[r²SCAN, against HSE06's band edges] orthorhombic Cd₂MgS₃ (Cmc2₁), V_S defect: donor level below the CBM = 1.42 eV, depth of the defect's deepest level from the nearer band edge = 1.42 eV
[r²SCAN+rVV10] (213̄1)-oriented rhombohedral Be₁₇Zr₂ surface (R3̄m): surface energy = 2.97 J/m2
[r²SCAN] rhombohedral Ce₂FeIr₃ (R3̄m): G-modulus = 65 GPa, E = 173 GPa
[r²SCAN] Tm2V3Ge4 (Pnma): B_0 = 105 GPa
[r²SCAN] rhombohedral CdLi₄O₃ (R3̄m), V_O (q = 0) defect, μ_O at the O-rich limit: E_f = 4.61 eV
[HSE06+D3] hexagonal LiSbZn (P6₃mc): magnetization M = 0.00 μB per atom
[r²SCAN] CuAl2-type FeSn₂: theoretical density = 8.45 g/cm³, energy relative to competing phases = 124 meV atom⁻¹, E_coh = 3.60 eV per atom, D(E_F) = 0.18 per eV per atom
[r²SCAN+U] triclinic O₂₀V₅W₃ (P1): theoretical energy gap = 0.65 eV
[rev-vdW-DF2] orthorhombic O₂ScTl (Pmmn): magnetization M = 0.00 μB per atom
[the study of a defect (r²SCAN+rVV10, against HSE06's band edges)] Ag2MgGeSe4 (I-4), Ti on Ge's site: ΔH_f of the defect at E_F = E_VBM + E_g/2 in its most favorable growth limit = 0.67 eV
[r²SCAN (on a learned potential's structures, which DFT didn't relax again where its forces were small, with any size correction from that potential's own relaxations)] tetragonal La₂O₅Re (I4/m): migration energy E_m of H_i along the easiest route = 0.304 eV
[r²SCAN] triclinic MnNa₄O₄ (P1̄) (remark: the magnetic order is undecided): highest magnetic moment on any atom = 2.26 μB, magnetization = 0.30 T, energetic preference for ferromagnetism over the lowest-lying alternative ordering = 0.0 meV per magnetic atom
[r²SCAN] monoclinic Ni₃Si₂Zr (C2/m): theoretical density = 6.90 g/cm³, energy relative to competing phases = -2 meV atom⁻¹, E_coh = 5.59 eV per atom, D(E_F) = 0.51 per eV per atom
[the study of adsorption in HSE06+D4 (starting from r²SCAN's structures)] (112̄1)-oriented hexagonal ReSiZr surface (P6̄2m) (remark: on one of two sides that nearly tie): H adsorption energy (HSE06+D4) = -1.59 eV
[r²SCAN] tetragonal SiTi₂ (I4/mcm): elongation of the Wulff shape = 1, flatness of the equilibrium crystal habit = 1.07, surface energy weighted by Wulff facet area fractions = 2.314 J/m2, formation energy at a particle size of 5 nm = -0.434 eV per atom, equilibrium crystal shape (ECS) sphericity Ψ = 0.96
[r²SCAN] tetragonal Fe₄Ni₁₅Si (P4/mmm): ΔE_f = -0.18 eV per atom